HSE06@PBE run on orthorhombic P2Si (Pbam, no. 55), two-dimensional (2D) nanosheet, 2 layers finished: E_vac − E_VBM = 5.92 eV
rSCAN run on GaAlPSb (R3m), (11-20) surface, 8.2 Å film (remark: doubtful: it includes the strain energy of another functional's geometry) finished: surface energy γ = 0.62 J/m^2
RPBE run on cryolite-type Cl6Na3Sc, (010) face, 10.8 Å film finished: E_vac − E_VBM = 6.67 eV
DFT (r2SCAN) run on tetragonal GeLaO8SiTa (I-4m2, no. 119) finished: unit-cell parameter a = 6.924 Å, cell length c = 6.100 Å, calculated density = 6.229 g/cm³, avg. NN distance rNN = 1.783 Å, closest atom–atom distance = 1.627 Å
DFT (LDA) run on rhombohedral C2HfSi (R3m, no. 160) (remark: doubtful: it includes the strain energy of another functional's geometry) finished: formation energy = -0.01 eV per atom
DFT-PBE run on Ni2GeSi (Pmm2) finished: N(E) within ~0.2 eV of EF = 0.323 states/eV per atom, mean Fermi speed = 5.756 10⁵ m/s
DFT-PBEsol run on monoclinic ordered Sn0.75Si1.25C (Pm, no. 6) finished: mean atomic volume = 16.3 Å3/atom
PET-OMat-S (machine-learned potential) run on NbNiAl2 (I-4m2) finished: shear modulus (VRH average) = 46.22 GPa, Young's modulus (Voigt–Reuss–Hill average) = 124.4 GPa, C11 = 186.6 GPa, C12 = 135.5 GPa, C13 = 99.75 GPa, C33 = 177.2 GPa
DFT-PBEsol run on Li2Ga2SiGe (P-4m2), neutral Ge-on-Ga antisite, 24-atom cell, from the pure elements finished: formation enthalpy = 0.80 eV
WC run on HgMg3S2Te2 (P3m1), (11-20) surface, 8.6 Å film finished: electron affinity χ = 3.71 eV
rev-vdW-DF2 run on tetragonal SeTa2 (P4/nmm, no. 129), (100) face, 8.4 Å film (remark: doubtful: it includes the strain energy of another functional's geometry) finished: surface energy γ = 2.04 J/m^2
PET-OMat-S (machine-learned potential) run on monoclinic Co2FePt3 (C2/m, no. 12), (010) face, 7.6 Å film finished: surface energy γ = 2.17 J/m^2
DFT (LDA) run on MgZnCd8Se10 (Pm) finished: formation energy = -0.55 eV per atom
DFT-PBE run on sinoite (N2OSi2), (010) face, 8.3 Å film finished: surface energy γ = 2.01 J/m^2
DFT-PBE run on O2Ti, slab model of the (110) surface, about 10 Å thick finished: E_vac − E_VBM = 7.38 eV
SevenNet-l3i5 (machine-learned potential) run on orthorhombic CaO3Ti, (100) face, 10.9 Å film finished: surface energy γ = 0.87 J/m^2
PET-OMat-S (machine-learned potential) run on cooperite (PtS), N(S) center, 1 in 16 finished: substitution energy E_sub = 2.82 eV
rev-vdW-DF2 run on 2H-MoTe2, two-dimensional (2D) nanosheet, 1 layer finished: direction-averaged hole mass mh (harmonic mean) = 0.703 m0
rigid-ion Morse (force field) run on orthorhombic ordered Sn0.5Si0.25Ge0.25O2 (Pmmm, no. 47) finished: θD from elastic constants = 667.6 K
hybrid DFT (HSE06) run on Na3PaF8 (I4/mmm), O substituting for F, 6.25% O (remark: doubtful) finished: computed widest band gap in the vicinity of the Fermi level = 3.554 eV
PET-OMat-S (machine-learned potential) run on orthorhombic FeNiTe2Tl (F222, no. 22) finished: mean atomic volume = 24.0 Å3/atom
RPBE run on Co2HfSi2 (I4/mmm), (100) surface, 7.4 Å film finished: work function φ = 4.44 eV
DFT-PBE run on NTa, slab model of the (11-20) surface, about 10 Å thick, with V for the outermost Ta finished: N(E) within ~0.2 eV of EF = 0.272 states/eV per atom, spin polarization ratio near the Fermi energy = -0.88 %, highest spin magnetic moment among all atomic sites = 1.252 μB
DFT-PBE run on TeO3 (R-3c), Cl substituting for O, 1 in 24 finished: unit-cell parameter a = 5.122 Å, cell length c = 13.46 Å, mean dopant-site bond length (CN = 2) = 2.401 Å, volume change per atom = 5.254 %
revPBE+D3 run on cubic ordered K0.5Na0.5 (Pm-3m, no. 221) (remark: doubtful) finished: ΔH_mix from the Im-3m end members K and Na = 23.98 meV atom⁻¹
GFN1-xTB (tight binding) run on cubic ordered Si0.375Ge0.625 (P-43m, no. 215) finished: bulk modulus B = 74 GPa
PET-OMat-S (machine-learned potential) run on WN (P63mc), (10-10) surface, 5.0 Å film finished: surface energy γ = 0.86 J/m^2
vdW-DF2 run on rhombohedral CGeSeZn (R3m, no. 160), (11-20) face, 3.5 Å film finished: electron affinity χ = 3.74 eV
Stillinger-Weber (force field) run on rhombohedral ordered Cd0.4Zn0.6S0.8Te0.2 (R3m, no. 160) (remark: without LO-TO splitting) finished: highest optical phonon frequency at Γ = 444 cm⁻¹
DFT-PBE run on cubic ordered Sc0.75Al0.25N (Pm-3m, no. 221) (remark: doubtful: the cell and its end members may not have kept one structure) finished: ScN–AlN mixing energy (Fm-3m endmembers as reference) = 127.5 meV atom⁻¹
RPBE run on w-BN (P63mc) (remark: doubtful: it includes the strain energy of another functional's geometry) finished: formation energy = -1.24 eV per atom [lab value: formation enthalpy -262 kJ/mol (w-BN (wurtzitic), 298 K, derived from measured w-BN to h-BN transformation enthalpy, differential scanning calorimetry)]
DFT-PBE run on orthorhombic Co3Cu2 (Immm, no. 71) finished: net magnetization = 0.97 Bohr magnetons per atom